Calculated properties

monoclinic Mg8Ga16Si8SbAs31 (space group Cm, No. 8) by r2SCANh -> mean atomic volume 23 A^3/atom